We ran r2SCAN meta-GGA on Li2Ca2Si5O13 (P-1, No. 2) and found that its avg. Bader charge (Li) is 0.91 e, its avg. Bader charge (Ca) is 1.64 e, its avg. Bader charge (Si) is 3.34 e and its avg. Bader charge (O) is -1.67 e.
We ran r2SCAN meta-GGA on Au2Al2Sn (P63/mmc) and found that its avg. Bader charge (Au) is -2.18 e, its avg. Bader charge (Al) is 1.87 e and its avg. Bader charge (Sn) is 0.61 e.